DFT results

InGaZnO4 (R3m) with W on 4% of the In sites (4.9×10²⁰ cm⁻³) (crystal with Ga and Zn in separate layers, periodic array of neutral dopants, at the undoped r2SCAN lattice, site symmetry 3m, no spin-orbit coupling) was studied in r2SCAN (remark: the same calculation in HSE06 missed its lab check; dopant states pin the Fermi level, so the carrier count is an estimate), where its EF relative to the VB edge equals 2.424 eV, its optical band gap widening equals 0.681 eV, its conduction-electron optical mass m_opt equals 0.339 m_0 and its ωp (unscreened) equals 1.20 eV. Within HSE06 on r2SCAN geometries, MgZnO2, Pmc2₁ phase, with 6.25% of Mg replaced by Si (1.3 × 10^21 cm^-3) (ordered alloy, neutral dopants in a periodic supercell, undoped r2SCAN lattice parameters, without SOC) (remark: this method missed its lab check) is found to have an EF relative to the VB edge of 5.112 eV, an optical band gap widening of 1.297 eV, a conduction-electron optical mass m_opt of 0.559 m_0 and an ωp (unscreened) of 2.56 eV. MgZnO2, Pmc2₁ phase, with 12.5% of Mg replaced by In (2.6 × 10^21 cm^-3) (ordered alloy, neutral dopants in a periodic supercell, undoped r2SCAN lattice parameters, without SOC) was studied in r2SCAN (remark: the same calculation in HSE06 missed its lab check; the Fermi level is uncertain), where its EF relative to the VB edge equals 3.619 eV and its optical band gap widening equals 0.987 eV. heavily Sb-doped diamond (Fd-3m, doping concentration 1.4 × 10²¹ cm⁻³, 0.781% of C lattice sites) (neutral dopants arranged periodically, fixed undoped r2SCAN cell, without spin-orbit interaction) was studied in r2SCAN (remark: the same calculation in HSE06 missed its lab check), where its EF relative to the VB edge equals 4.408 eV, its conduction-electron optical mass m_opt equals 0.423 m_0 and its ωp (unscreened) equals 2.13 eV. Within HSE06 on r2SCAN geometries, I_Se-doped wurtzite CdSe (P63mc, 2.78% of Se sites, 4.9×10²⁰ cm⁻³) (periodic impurity array (q = 0), undoped r2SCAN+rVV10 latt. params., w/o SOC) (remark: this method missed its lab check) is found to have an EF relative to the VB edge of 2.634 eV, an optical band gap widening of 1.233 eV, a conduction-electron optical mass m_opt of 0.314 m_0 and an ωp (unscreened) of 1.47 eV. R3m InGaZnO4 with 11.1% of the Ga atoms replaced by P (1.4×10²¹ cm⁻³) (Ga/Zn layer-ordered crystal, periodic neutral dopants on Cs sites, pristine r2SCAN cell, no SOC) was studied in HSE06 on r2SCAN geometries (remark: this method missed its lab check; another form is close in energy, and other methods may prefer it), where its EF relative to the VB edge equals 4.674 eV, its optical band gap widening equals 1.685 eV, its conduction-electron optical mass m_opt equals 0.605 m_0 and its ωp (unscreened) equals 2.49 eV. Within LAK on r2SCAN geometries, In:MgZnO2 (Pmc2₁) at [In] = 6.6×10²⁰ cm⁻³, i.e. 3.12% of the Mg sites (ordered alloy, neutral dopants in a periodic supercell, undoped r2SCAN lattice parameters, without SOC) (remark: the same calculation in HSE06 missed its lab check) is found to have an EF relative to the VB edge of 3.361 eV, an optical band gap widening of 0.512 eV, a conduction-electron optical mass m_opt of 0.471 m_0 and an ωp (unscreened) of 1.39 eV. Zn2SnO4 (P4122) with Ta on 25% of the Sn sites (3.1×10²¹ cm⁻³) (periodic array of neutral dopants, at the undoped r2SCAN lattice, no spin-orbit coupling) was studied in HSE06 on r2SCAN geometries (remark: this method missed its lab check; the Fermi level is uncertain), where its EF relative to the VB edge equals 5.075 eV and its optical band gap widening equals 1.849 eV. Mo:MgZnO2 (Pmc2₁) at [Mo] = 6.6×10²⁰ cm⁻³, i.e. 3.12% of the Mg sites (ordered alloy, periodic array of neutral dopants, at the undoped r2SCAN lattice, site symmetry 1, no spin-orbit coupling) was studied in r2SCAN (remark: the same calculation in HSE06 missed its lab check; another form is close in energy, and other methods may prefer it), where its EF relative to the VB edge equals 3.375 eV, its optical band gap widening equals 0.722 eV, its conduction-electron optical mass m_opt equals 0.460 m_0 and its ωp (unscreened) equals 1.41 eV. Within TASK on r2SCAN geometries, InN (P63mc) with S on 6.25% of the N sites (2.0×10²¹ cm⁻³) (periodic array of neutral dopants, at the undoped r2SCAN lattice, no spin-orbit coupling) (remark: the same calculation in HSE06 missed its lab check) is found to have an EF relative to the VB edge of 2.593 eV, an optical band gap widening of 2.282 eV, a conduction-electron optical mass m_opt of 0.529 m_0 and an ωp (unscreened) of 2.29 eV. BAs (space group F-43m) doped with 5.7×10²⁰ cm⁻³ Se occupying 1.56% of the As sublattice (neutral dopants arranged periodically, fixed undoped r2SCAN cell, without spin-orbit interaction) was studied in r2SCAN (remark: the same calculation in HSE06 missed its lab check), where its EF relative to the VB edge equals 1.517 eV, its conduction-electron optical mass m_opt equals 0.345 m_0 and its ωp (unscreened) equals 1.51 eV. MgZnO2 (Pmc21) with Ce on 6.25% of the Zn sites (1.3×10²¹ cm⁻³) (ordered alloy, periodic array of neutral dopants, at the undoped r2SCAN lattice, no spin-orbit coupling) was studied in HSE06 on r2SCAN geometries (remark: this method missed its lab check), where its EF relative to the VB edge equals 4.877 eV, its optical band gap widening equals 1.048 eV, its conduction-electron optical mass m_opt equals 0.487 m_0 and its ωp (unscreened) equals 1.94 eV.